DFT results

Calculations on Ca3VBr8 (R-3m) with r2SCAN + SOC yield an orbital moment of V with magnetisation in the [−0.10 −0.20 1] direction of -0.008 Bohr magnetons and a m_orb(V) for M ∥ a of -0.008 Bohr magnetons.